DFT results

formula & symmetry & system & functional & calculated band gap [eV] \\
\hline
CaNaAuGeS4 & C2 & -1.5% biaxial strain in the (010) plane & sX-LDA & 2.39 \\
orthorhombic ordered VTa0.5Nb0.5O4 & Cmm2, orthorhombic & ferromagnetic (110) planes stacked antiferromagnetically & DFT (r2SCAN) & 0.43 \\